DFT results

Measurements on TiO2 (Pbca) find a density of 4.17 g/cm³ (brookite, given as relative density). r²SCAN+U gives brookite TiO2 (Pbca) a ρ of 4.10 g cm⁻³ and an E_compound − E_competing phases of -147 meV atom⁻¹. r2SCAN predicts that La3Sb2Se3 (I4/mmm) has a ρ of 6.35 g cm⁻³, an E_compound − E_competing phases of 28 meV atom⁻¹, a cohesive energy of 4.94 eV per atom and a N(EF) of 0.19 per eV per atom. r2SCAN gives tetragonal Hf2Pd2In (P4_2/mnm, #136) (spin-paired calculation) a ρ of 12.05 g cm⁻³, a cohesive energy of 5.35 eV per atom and a N(EF) of 0.512 per eV per atom. r2SCAN gives orthorhombic GdAgMg14Se16 (Fmm2, #42) a ρ of 4.60 g cm⁻³ and an E_compound − E_competing phases of 147 meV atom⁻¹. r2SCAN predicts that orthorhombic TaWTcC2N (Pmm2, #25) has a ρ of 13.42 g cm⁻³, an E_compound − E_competing phases of 77 meV atom⁻¹, a cohesive energy of 7.49 eV per atom and a N(EF) of 0.24 per eV per atom. r2SCAN gives GaBF4 (P213) a ρ of 2.97 g cm⁻³, an E_compound − E_competing phases of 28 meV atom⁻¹ and a cohesive energy of 4.67 eV per atom. r2SCAN predicts that orthorhombic Pa3O (Immm, #71) has a ρ of 14.15 g cm⁻³, an E_compound − E_competing phases of 268 meV atom⁻¹, a cohesive energy of 6.66 eV per atom and a N(EF) of 1.33 per eV per atom. r²SCAN+rVV10 predicts that triclinic GeAs2O7 (P1, #1) has a ρ of 4.39 g cm⁻³, an E_compound − E_competing phases of 30 meV atom⁻¹ and a cohesive energy of 4.44 eV per atom. r2SCAN gives cubic Ag3Hg(AsO4)Te (P2_13, #198) a ρ of 7.70 g cm⁻³ and an E_compound − E_competing phases of 52 meV atom⁻¹. r²SCAN+rVV10 predicts that As2TeSe2 (C2/m) has a ρ of 5.55 g cm⁻³, an E_compound − E_competing phases of 2 meV atom⁻¹ and a cohesive energy of 2.90 eV per atom. r²SCAN+rVV10 gives Rh3Ge (Pm-3m) a ρ of 11.54 g cm⁻³, a cohesive energy of 5.57 eV per atom and a N(EF) of 1.162 per eV per atom. r2SCAN gives tetragonal TiSn4O6 (P-42_1c, #114) a ρ of 4.74 g cm⁻³, an E_compound − E_competing phases of 42 meV atom⁻¹ and a cohesive energy of 5.05 eV per atom. r²SCAN+rVV10 predicts that W2TeS3 (P63/mmc) has a ρ of 8.12 g cm⁻³, an E_compound − E_competing phases of 27 meV atom⁻¹ and a cohesive energy of 5.42 eV per atom. r2SCAN predicts that orthorhombic Ti4VN5 (Immm, #71) has a ρ of 5.51 g cm⁻³, an E_compound − E_competing phases of 11 meV atom⁻¹, a cohesive energy of 6.55 eV per atom and a N(EF) of 0.37 per eV per atom. r²SCAN+rVV10 predicts that CsAgHfTe2S (P21/m) has a ρ of 6.50 g cm⁻³, an E_compound − E_competing phases of -11 meV atom⁻¹ and a cohesive energy of 4.26 eV per atom. When Cr5Al8 (γ, R3m) is measured, the density is 4.22 g/cm³ (quenched from 1215 C, measured density). r2SCAN predicts that Cr5Al8 (I4/m) has a ρ of 4.10 g cm⁻³, an E_compound − E_competing phases of 111 meV atom⁻¹, a cohesive energy of 3.66 eV per atom and a N(EF) of 0.44 per eV per atom. r2SCAN predicts that Ni5Cu10BN (P3m1) has a ρ of 8.76 g cm⁻³, an E_compound − E_competing phases of 89 meV atom⁻¹, a cohesive energy of 4.38 eV per atom and a N(EF) of 0.46 per eV per atom. r²SCAN+rVV10 gives monoclinic PdRhTe4 (P2_1/c, #14) a ρ of 8.48 g cm⁻³, an E_compound − E_competing phases of 30 meV atom⁻¹, a cohesive energy of 3.77 eV per atom and a N(EF) of 0.55 per eV per atom. r2SCAN predicts that B37N35 (P3m1) has a ρ of 2.18 g cm⁻³, an E_compound − E_competing phases of 65 meV atom⁻¹ and a cohesive energy of 6.79 eV per atom. r²SCAN+rVV10 predicts that triclinic RuP4O11 (P-1, #2) has a ρ of 3.28 g cm⁻³ and a cohesive energy of 5.23 eV per atom. r2SCAN gives Co3RhSn4 (P-62m) a ρ of 8.80 g cm⁻³, an E_compound − E_competing phases of 76 meV atom⁻¹, a cohesive energy of 4.16 eV per atom and a N(EF) of 0.35 per eV per atom. r2SCAN predicts that tetragonal LaCoGe (P4/nmm, #129) has a ρ of 7.12 g cm⁻³, an E_compound − E_competing phases of 33 meV atom⁻¹ and a N(EF) of 0.35 per eV per atom. r²SCAN+U predicts that triclinic NaTi7V7O24(SO4) (P1, #1) has a ρ of 3.66 g cm⁻³ and an E_compound − E_competing phases of 116 meV atom⁻¹. r2SCAN gives monoclinic KHf8C2N8 (Pm, #6) (spin-paired calculation) a ρ of 9.95 g cm⁻³, a cohesive energy of 7.20 eV per atom and a N(EF) of 0.084 per eV per atom.